DFT results

Al₄In₂N₃P₃ (P1, no. 1) by r2SCAN+SOC => density of states within about 0.4 eV of the Fermi level 0.084 states/eV per atom